pristine molybdenum (110) substrate, adsorbed product of the step aniline → NHPh* + H* (aniline dissociates at a bond to H), coverage 0.89 × 10¹⁴ cm⁻²
functional: r²SCAN on r²SCAN+rVV10 geometries
remark: the product may have lower forms
work function with the adsorbate: 3.87 eV